Simulation summary

Q: What does r2SCAN on r2SCAN+rVV10 geometries give for a surface Zn atom (bonded to 5 O; 1.1 Å below the surface's top heavy atom; one of 6 alike) of hydroxyl-terminated wurtzite ZnO(0001) with bridging OH at a surface density of 5.6 nm⁻² (remark: the slab has an unscreened polarization field)?
A: The Bader charge of Zn (ground state) is 1.33 e and the Bader charge of Zn (with the core hole, counting its charge) is 1.90 e.

Q: What does r2SCAN on r2SCAN+rVV10 geometries give for a surface Zn atom (bonded to 4 O; 1.8 Å below the adsorbate-free surface's top heavy atom) beside reacted AlMe2Cl (split into CH3AlCl (on O) and CH3 (on O)) on bare amorphous InGaZnO4 substrate (at a coverage of 0.86/nm²) (remark: one small patch, and a learned potential made the glass; other products may be lower)?
A: The Bader charge of Zn (ground state) is 1.30 e and the Bader charge of Zn (with the core hole, counting its charge) is 1.88 e.

Task: estimate the r²SCAN result for Zn solute atom at an Pt lattice site, coherent TB on (111), in Pt (Fm-3m).
Answer: Bader charge of Zn (on the site nearest the fault plane) 0.80 e, distance from Zn to its nearest atom (on the site nearest the fault plane) 2.756 Å, Bader charge of Zn (far from the fault) 0.81 e, distance from Zn to its nearest atom (far from the fault) 2.745 Å and relaxation volume (far from the fault) -2.0 Å³

Q: What does r2SCAN+rVV10 give for Zn adatom on freestanding N-doped divacancy graphene with 4 N atoms substituted at the vacancy edge (adsorbed state, relaxed)?
A: The Bader charge of Zn is 1.23 e, the Hirshfeld moment of Zn is 0.00 μB, the net spin moment is 0 μB and the shortest Zn-N distance is 1.94 Å.

Q: What does r2SCAN on r2SCAN+rVV10 geometries give for a Zn atom (bonded to 2 Cl, and to 3 Cu of the surface) of intact adsorbed ZnCl2 on bare Cu(111) (coverage 1.14 per nm²) (remark: at best metastable, as a reacted form is lower)?
A: The Bader charge of Zn (ground state) is 0.70 e, the Bader charge of Zn (with the core hole, counting its charge) is 0.91 e and the adsorbate's gain of Bader electrons with the core hole (which overstates the charge transfer) is 0.82.